{"formula": "La1 Rh5 Si2", "sg": "Immm", "xc": "GGA-PBEsol", "magnetic moment per atom [μ_B/atom]": 0.00}